Simulation summary

According to PBEsol + transition-state theory with r²SCAN vibrations, Al3Sc (Pm-3m) (0.2 at.% excess Sc) (remark: the same calculation in r2SCAN missed its lab check on diffusion in compounds; a lower path may exist) has a Arrhenius activation energy at 300 °C of the net-transport (not tracer) diffusivity of Sc of 1.90 eV, a log10 of the net-transport (not tracer) diffusivity of Sc in cm²/s at 100 °C of -30.1, a log10 of the net-transport (not tracer) diffusivity of Sc in cm²/s at 300 °C of -21.1 and a log10 of the net-transport (not tracer) diffusivity of Sc in cm²/s at 400 °C of -18.6.